DFT results

1. Zr2GeAs3 [P-4m2]: r²SCAN imaginary part of the interband dielectric function at 3 eV 19, imaginary part of the interband dielectric function at 5 eV 15
2. LaMgIrSi2 [I-4m2]: r²SCAN imaginary part of the interband dielectric function at 0.5 eV 44, imaginary part of the interband dielectric function at 0.75 eV 43, imaginary part of the interband dielectric function at 1 eV 32, imaginary part of the interband dielectric function at 1.25 eV 22, imaginary part of the interband dielectric function at 1.5 eV 18, imaginary part of the interband dielectric function at 2 eV 17
3. Au8Zn2Ga [C2/m]: r²SCAN imaginary part of the interband dielectric function at 0.5 eV 108, imaginary part of the interband dielectric function at 0.75 eV 64, imaginary part of the interband dielectric function at 1 eV 40, imaginary part of the interband dielectric function at 1.25 eV 24, imaginary part of the interband dielectric function at 1.5 eV 18, imaginary part of the interband dielectric function at 2 eV 13
4. Ni5GaB2 [Immm]: r²SCAN imaginary part of the interband dielectric function at 0.5 eV 92, imaginary part of the interband dielectric function at 0.75 eV 49, imaginary part of the interband dielectric function at 1 eV 42, imaginary part of the interband dielectric function at 1.25 eV 32, imaginary part of the interband dielectric function at 1.5 eV 26, imaginary part of the interband dielectric function at 2 eV 15
5. Sr2Pt8As [Amm2]: r²SCAN imaginary part of the interband dielectric function at 0.5 eV 79, imaginary part of the interband dielectric function at 0.75 eV 53, imaginary part of the interband dielectric function at 1 eV 46, imaginary part of the interband dielectric function at 1.25 eV 33, imaginary part of the interband dielectric function at 1.5 eV 30, imaginary part of the interband dielectric function at 2 eV 22
6. CaMgAg2 [R-3m]: r²SCAN imaginary part of the interband dielectric function at 0.5 eV 72, imaginary part of the interband dielectric function at 0.75 eV 27, imaginary part of the interband dielectric function at 1 eV 18, imaginary part of the interband dielectric function at 1.25 eV 10, imaginary part of the interband dielectric function at 1.5 eV 6.8, imaginary part of the interband dielectric function at 2 eV 7.5
7. Sr2CaPd2 [P4/mbm]: r²SCAN imaginary part of the interband dielectric function at 3 eV 6.9, imaginary part of the interband dielectric function at 5 eV 2.8
8. Sc6SnSb2Se3 [C2/m]: r²SCAN imaginary part of the interband dielectric function at 3 eV 9.8, imaginary part of the interband dielectric function at 5 eV 7.5
9. NiRu2PtAl4 [R-3m]: r²SCAN imaginary part of the interband dielectric function at 0.5 eV 41, imaginary part of the interband dielectric function at 0.75 eV 28, imaginary part of the interband dielectric function at 1 eV 24, imaginary part of the interband dielectric function at 1.25 eV 22, imaginary part of the interband dielectric function at 1.5 eV 19, imaginary part of the interband dielectric function at 2 eV 15
10. Y5Ru4Pt [P4/mmm]: r²SCAN imaginary part of the interband dielectric function at 0.5 eV 50, imaginary part of the interband dielectric function at 0.75 eV 25, imaginary part of the interband dielectric function at 1 eV 19, imaginary part of the interband dielectric function at 1.25 eV 20, imaginary part of the interband dielectric function at 1.5 eV 17, imaginary part of the interband dielectric function at 2 eV 12
11. ordered LaTe0.5S0.5 [R-3m]: r2SCAN+rVV10 imaginary part of the interband dielectric function at 3 eV 4.0, imaginary part of the interband dielectric function at 5 eV 7.2
12. Ca2AgAu [Amm2]: r²SCAN imaginary part of the interband dielectric function at 0.5 eV 37, imaginary part of the interband dielectric function at 0.75 eV 41, imaginary part of the interband dielectric function at 1 eV 27, imaginary part of the interband dielectric function at 1.25 eV 17, imaginary part of the interband dielectric function at 1.5 eV 12, imaginary part of the interband dielectric function at 2 eV 11
13. TaRh2Zn [I4/mmm]: r²SCAN imaginary part of the interband dielectric function at 0.5 eV 29, imaginary part of the interband dielectric function at 0.75 eV 17, imaginary part of the interband dielectric function at 1 eV 13, imaginary part of the interband dielectric function at 1.25 eV 16, imaginary part of the interband dielectric function at 1.5 eV 17, imaginary part of the interband dielectric function at 2 eV 23
14. Ra2YIrO6 [Fm-3m]: r²SCAN imaginary part of the interband dielectric function at 3 eV 1.5, imaginary part of the interband dielectric function at 5 eV 0.63
15. Zr6C2O [Pnnm]: r²SCAN imaginary part of the interband dielectric function at 3 eV 11, imaginary part of the interband dielectric function at 5 eV 8.8
16. La8AsP3Te4 [R-3m]: r2SCAN+rVV10 imaginary part of the interband dielectric function at 3 eV 5.7, imaginary part of the interband dielectric function at 5 eV 8.8